bare Ru(0001) versus amorphous SiO2 with 4.1 OH per nm², initial uptake of tricarbonyl(trimethylenemethane)ruthenium after the inhibitor 1-hexyne (100 Pa; a full layer wherever it stays), precursor at 10 Pa
functional: transition-state theory on optB88-vdW//r2SCAN+rVV10 (no better than guessing on published processes)
remark: r2SCAN+rVV10 missed its lab check on sticking probabilities; first steps on ideal surfaces, not a film's selectivity; one patch of a glass that a learned potential made; the reference surface relaxed to a lower form; the slab has a lower form; this approach missed its lab check on selectivity; uptake on Ru(0001) may be too low
log10 of the ratio of the uptake rate on Ru(0001) to that on SiO2 at 150 °C: -88.0